Calculated properties

Crystal & Case & Theory & Remark & ω$_{harm}$ (intensity-weighted mean) [cm-1] \\
\hline
β-Si$_{3}$N$_{4}$(0001) surface terminated with 6.0 NH$_{2}$ and 6.0 NH per nm² & band of the wag of BH2 bonded to B and N (the lower in wavenumber of 2 such; 2 modes per cell) at the reacting site after the step N-H* + B2H6 → N-B2H5* + H2, 1.5 nm² cell & rev-vdW-DF2 & such values missed their lab check in r2SCAN+rVV10; the product may have lower forms & 960 \\